LaYAu$_{4}$, (101) film, ~10 Å thick
functional: TASK
remark: doubtful
density of states within about 0.2 eV of the Fermi level: 0.406 states/eV per atom

trigonal ScAgSe$_{2}$ (P$\bar{3}$m1, no. 164), (10$\bar{1}$0) slab, 13.4 Å slab
functional: HSE06
computed smallest direct gap: 1.818 eV

PbO2, (110) film, about 9 Å thick
functional: vdW-DF2
ionization energy: 7.32 eV

cubic V$_{6}$MnIn (Pm$\bar{3}$, no. 200), neutral vanadium-on-In antisite defect, simulation box of 32 atoms
functional: MS1
density of states within about 0.4 eV of the Fermi level: 0.966 states/eV per atom

Zr2IrCo (P4/mmm), Nb substituting for Zr, 1 in 16
functional: LDA
remark: not the ground state; doubtful: it includes the strain energy of another functional's geometry
substitution energy: 0.98 eV

monoclinic Nb$_{2}$TiC$_{3}$ (C2/m, no. 12)
functional: PBEsol
density of states within about 0.4 eV of the Fermi level: 0.331 states/eV per atom
shear modulus (Hill average): 214.3 GPa
Young's modulus (Hill average): 520.3 GPa
Poisson's ratio (Hill average): 0.214
longitudinal speed of sound in a polycrystal: 9.168 km/s
transverse speed of sound in a polycrystal: 5.532 km/s

cubic FeCoAl$_{2}$ (Fm$\bar{3}$m, no. 225)
functional: HSE06
density of states within about 0.2 eV of the Fermi level: 0.269 states/eV per atom
mean Fermi velocity: 7.220 10⁵ m/s

tetragonal YbCuAs$_{2}$ (P4/nmm, no. 129), (100) slab, 3.9 Å slab
functional: PBEsol
density of states within about 0.2 eV of the Fermi level: 1.843 states/eV per atom

monoclinic SrLaCuSe$_{3}$ (P2$_{1}$/m, no. 11), (010) slab, 8.2 Å slab
functional: SG4
remark: doubtful: it includes the strain energy of another functional's geometry
surface energy: 0.65 J/m²

trigonal ZrMo$_{3}$S$_{7}$Te (P3m1, no. 156), neutral Mo vacancy (V$_\text{Mo}$) (site 3 of 3), supercell size: 36 atoms, reference: pure elements
functional: vdW-DF2
remark: doubtful: it includes the strain energy of another functional's geometry
formation energy: 5.34 eV

hexagonal Y$_{2}$Fe$_{3}$Si (P6$_{3}$/mmc, no. 194), (10$\bar{1}$0) slab, 8.8 Å slab
functional: PBEsol
mean distance to the nearest neighbour: 2.542 Å
distance between the film's outermost nuclei: 7.681 Å
shortest distance between two atoms: 2.340 Å

Mo2P3As (Cm)
functional: HSE06
density of states within about 0.4 eV of the Fermi level: 0.124 states/eV per atom

rhombohedral CaLa$_{2}$P (R$\bar{3}$m, no. 166), (11$\bar{2}$0) slab, 6.0 Å slab
functional: HISS+SOC
density of states within about 0.2 eV of the Fermi level: 1.167 states/eV per atom

WMo2SnS8 (P3m1), neutral S vacancy (site 2 of 8), 36-atom cell, from the pure elements
functional: r2SCAN+rVV10
formation energy: 3.62 eV

cubic Pt$_{7}$Cu (Fm$\bar{3}$m, no. 225), Cd substitutional on Cu (Cd$_\text{Cu}$), 1/4 substitution
functional: rev-vdW-DF2
remark: doubtful: it includes the strain energy of another functional's geometry
substitution energy: -0.30 eV

hexagonal Rb$_{6}$HgS$_{4}$ (P6$_{3}$mc, no. 186), Br substitutional on S (Br$_\text{S}$) (8-fold site), 1/16 substitution
functional: HSE06
computed widest gap near the Fermi level: 2.167 eV
largest spin moment on one atom: 0.026 μB

tetragonal Fe$_{8}$Zn (I4/mmm, no. 139), (110) slab, 11.9 Å slab
functional: PET-OMat-S (machine-learned potential)
surface energy: 2.50 J/m²

monoclinic In$_{3}$Al$_{4}$As$_{4}$Sb$_{3}$ (Cm, no. 8), Mg substitutional on Al (Mg$_\text{Al}$) (site 4 of 4), 1/12 substitution
functional: TM
remark: doubtful: it includes the strain energy of another functional's geometry
substitution energy: 0.07 eV

Ca8As5S (I-4), neutral As vacancy (site 2 of 2), 28-atom cell, from the pure elements
functional: PET-MAD-S 1.6 (machine-learned potential)
formation energy: 1.87 eV

cubic La$_{3}$Cu$_{4}$Al$_{4}$ (I$\bar{4}$3m, no. 217)
functional: PET-OMat-S (machine-learned potential)
formation energy: -0.31 eV per atom

tetragonal Ag$_{5}$PO$_{4}$Se (P4/nmm, no. 129), Si substitutional on P (Si$_\text{P}$), 1/4 substitution
functional: LDA
computed widest gap near the Fermi level: 0.228 eV
computed gap between filled and empty levels: 0.000 eV

orthorhombic Hg$_{3}$SeTe$_{2}$ (Imm2, no. 44), Au substitutional on Hg (Au$_\text{Hg}$) (next to 2 Se and 2 Te), 1/15 substitution
functional: LDA
remark: doubtful: it includes the strain energy of another functional's geometry
substitution energy: 0.70 eV

rhombohedral YAlCO (R$\bar{3}$m, no. 166), (11$\bar{2}$0) slab, 6.9 Å slab
functional: r2SCAN
ionization energy: 3.50 eV

trigonal CsYMnBr$_{6}$ (P312, no. 149)
functional: HSE06
remark: doubtful
hole mass (harmonic mean over directions): 3.559 m_e